Calculated properties

Ba2Pd3In [R-3m, rhombohedral], neutral Va_{In} defect, 24-atom host supercell, chemical potentials taken from the elemental phases | DFT-PBEsol | E_form: 1.5 eV